DFT results

formula  case  method  remark  adlayer penetration energy, referenced to the gas-phase molecule [eV]
Ni(CH2CHCH2)Cp adsorbed on Si-terminated NiSi2(111) precovered with 7.8 Cl per nm²  A = 1.15 nm²  optB88-vdW//rev-vdW-DF2  a rough estimate, and no saddle; the path's top lies elsewhere  1.55